Within r2SCAN+SOC, copper metaborate CuB2O4 is found to have a spin magnetisation of 0.13 T.
Within r2SCAN+SOC, cubic HfCoRhSn in F-43m is found to have a spin magnetisation of 0.36 T.
orthorhombic Mn2Al in Cmcm was studied in r2SCAN+SOC, where its spin magnetisation equals 0.11 T.
Ba3EuBr4F4 in P4mm was studied in r2SCAN+SOC, where its spin magnetisation equals 0.28 T.
Within r2SCAN+SOC, tetragonal Mn2Ni9Zn in P4/mmm is found to have a spin magnetisation of 1.06 T.
cubic Ta2VRu in Fm-3m was studied in r2SCAN+SOC, where its spin magnetisation equals 0.15 T.
Within r2SCAN+SOC, TiCrRhZn in F-43m is found to have a spin magnetisation of 0.62 T.
cubic HfNi4Pd in F-43m was studied in r2SCAN+SOC, where its spin magnetisation equals 0.19 T.
Within r2SCAN+SOC, cubic V6NiGe in Pm-3 is found to have a spin magnetisation of 0.35 T.
Within r2SCAN+SOC, hexagonal Ti2Fe3Sn in P6_3/mmc is found to have a spin magnetisation of 0.55 T.
cubic CaRh3C in Pm-3m was studied in r2SCAN+SOC, where its spin magnetisation equals 0.08 T.
tetragonal Cr3N2 in I4/mmm was studied in r2SCAN+SOC, where its spin magnetisation equals 0.48 T.
NaEuIrH6 in F-43m was studied in r2SCAN+SOC, where its spin magnetisation equals 0.82 T.
cubic Ni4PtIn in F-43m was studied in r2SCAN+SOC, where its spin magnetisation equals 0.26 T.
Within r2SCAN+SOC, cubic MgInCr4Se8 in F-43m is found to have a spin magnetisation of 0.47 T.
HfMn2Al5 in I4/mmm was studied in r2SCAN+SOC, where its spin magnetisation equals 0.54 T.
hexagonal ordered EuI0.5Br1.5 in P6_3mc was studied in r2SCAN+SOC, where its spin magnetisation equals 0.73 T.
Within r2SCAN+SOC, tetragonal Ti8MnCu3 in P4/mmm is found to have a spin magnetisation of 0.19 T.
trigonal Eu2H3I in P-3m1 was studied in r2SCAN+SOC, where its spin magnetisation equals 1.47 T.
tetragonal CaMnCoP2 in I-4m2 was studied in r2SCAN+SOC, where its spin magnetisation equals 0.27 T.
Within r2SCAN+SOC, cubic Ni3VS4 in P-43m is found to have a spin magnetisation of 0.24 T.
CoS2 in Pa-3 was studied in r2SCAN+SOC, where its spin magnetisation equals 0.28 T. In the lab, it shows a saturation moment per atom of 0.28 μB (pyrite).
triclinic Gd2Cu(SO4)2(TeO3)2 in P-1 was studied in r2SCAN+SOC, where its spin magnetisation equals 0.61 T.
Within r2SCAN+SOC, orthorhombic CuNiSnS4 in Imma is found to have a spin magnetisation of 0.09 T.
elpasolite Cs2NaGdBr6 was studied in r2SCAN+SOC, where its spin magnetisation equals 0.23 T.
C6H10GdN3O11P2 in C2/c was studied in r2SCAN+SOC, where its spin magnetisation equals 0.24 T.
orthorhombic Sc3MnGa2 in Cmmm was studied in r2SCAN+SOC, where its spin magnetisation equals 0.31 T.
Co4Zn3 in I4/mmm was studied in r2SCAN+SOC, where its spin magnetisation equals 0.93 T.
Within r2SCAN+SOC, cubic Co21Ge2B6 in Fm-3m is found to have a spin magnetisation of 1.05 T. When it is measured, the saturation moment per atom is 0.406 μB (Cr23C6 type).
tetragonal Mn2Sb in P4/nmm was studied in r2SCAN+SOC, where its spin magnetisation equals 0.18 T. In the lab, it shows a saturation magnetisation of 0.29 T (293 K).
Within r2SCAN+SOC, cubic Sc12MgFe6 in Im-3 is found to have a spin magnetisation of 0.22 T.
Within r2SCAN+SOC, cubic CuAlCr4Se8 in F-43m is found to have a spin magnetisation of 0.48 T.